{"compound": "Zn2BeO3", "space_group": "Cmc2_1", "method": "HSE", "remark": "or more", "minimum vertical separation between the two lowest conduction bands near the CBM (HSE06) [eV]": 3}